Simulation summary

transition state for gas-phase ligand exchange between Ti(CH₃)Cl₃ and Zn(C₂H₅)₂ to give Ti(C₂H₅)Cl₃ and Zn(C₂H₅)(CH₃), on the singlet surface
functional: ωB97X-D3(BJ)
bond-breaking Ti···C distance: 2.35 angstrom
Ti-C Mayer bond order (breaking bond): 0.55
bond-breaking Zn···C distance: 2.75 angstrom
Zn-C Mayer bond order (breaking bond): 0.10
d(Ti–C) of the forming bond: 2.13 angstrom
BO_Mayer(Ti–C) of the forming bond: 1.01

gas-phase protolysis TiCpCl3 + N2H4 → Ti(NH2NH)Cl3 + CpH
functional: ωB97X-D3(BJ)
Ti–C interatomic distance for the bond that reacts in the first reactant: 2.32 angstrom
first-reactant Mayer bond order for the Ti–C bond that undergoes reaction: 2.13
Hirshfeld stockholder charge of the first reactant's titanium atom: 0.35 e
R_H–N (reacting bond in reactant 2): 1.02 angstrom
second-reactant Mayer bond order for the H–N bond that undergoes reaction: 0.99